First-principles data

spinel MgSc2S4, I-42d symmetry prior to optimization | PET-OMat-S (machine-learned potential) | total-energy difference E − E_I41/amd: -0.130 meV per atom
CuCl (P42/ncm) | PET-MAD-S 1.6+D3(BJ) (machine-learned potential) | total-energy difference E − E_I41/amd: -10.23 meV per atom
H2O (P42nm) | SevenNet-l3i5+D3(BJ) (machine-learned potential) | total-energy difference E − E_I41/amd: 7.54 meV per atom
Pb1 Th1 (Pm-3m) | r2SCAN+SOC (remark: doubtful: it includes the strain energy of another functional's geometry) | total-energy difference E − E_I41/amd: 42.47 meV per atom
Au1 Br1 (P6_3mc) | DFT (PBE) (remark: doubtful: it includes the strain energy of another functional's geometry) | total-energy difference E − E_I41/amd: 247.6 meV per atom
Sb (Cmmm) | WC (remark: doubtful: it includes the strain energy of another functional's geometry) | total-energy difference E − E_I41/amd: -73.48 meV per atom
Ca1 O2 Zn1 (P3m1) | rigid-ion Morse (force field) (remark: doubtful: it relaxed to a cell whose proportions differ from the given one's by over 8%) | total-energy difference E − E_I41/amd: 197.4 meV per atom
Cu2CdO4 (R3m) | SevenNet-0 (machine-learned potential) | total-energy difference E − E_I41/amd: 108.7 meV per atom